DFT results

LAK on r2SCAN geometries gives an O atom (bonded to 3 Ga; 2.77 Å from the defect) at an O vacancy (charge 0; the missing O was bonded to 4 Ga; nearest metals Ga at 1.9 Å, Ga at 1.9 Å, Ga at 2.4 Å, Ga at 2.8 Å and Ga at 3.1 Å) in amorphous In-Ga mixed oxide with a molar In-to-Ga ratio of 1:5 (remark: such values missed their lab check; a learned potential made the glass; includes a lasting rearrangement of the glass) a ¹⁷O quadrupole coupling constant (C_Q) of 5.37 MHz.
LAK on r2SCAN geometries predicts that an O atom (bonded to 3 Ga and 1 Zn at 1.96 to 2.08 Å) in amorphous Ga-Zn mixed oxide with a molar Ga-to-Zn ratio of 5:1 (melt-quench model no. 3, without defects) (remark: such values missed their lab check; a learned potential made the glass) has a ¹⁷O quadrupole coupling constant (C_Q) of 1.80 MHz.
LAK on r2SCAN geometries predicts that an O atom (bonded to 1 Ga and 2 Zn; 2.68 Å from the defect) at an O vacancy (charge 0; the missing O was bonded to 4 Zn; nearest metals Zn at 1.5 Å, Zn at 1.7 Å, Zn at 2.4 Å, Zn at 2.9 Å and Zn at 3.0 Å) in amorphous Ga-Zn oxide (Ga:Zn = 1:5) (remark: such values missed their lab check; a learned potential made the glass; includes a lasting rearrangement of the glass) has a ¹⁷O quadrupole coupling constant (C_Q) of 4.69 MHz.
LAK on r2SCAN geometries gives an O atom (bonded to 1 In, 1 Ga and 1 Zn; 3.53 Å from the defect) at an O vacancy (charge +2; the missing O was bonded to 4 In; nearest metals In at 2.3 Å, In at 2.4 Å, In at 2.4 Å, Zn at 2.8 Å and In at 3.3 Å) in non-crystalline In–Ga–Zn oxide with [In]:[Ga]:[Zn] = 1:1:2 (remark: such values missed their lab check; a learned potential made the glass; includes a lasting rearrangement of the glass) a ¹⁷O quadrupole coupling constant (C_Q) of 4.22 MHz.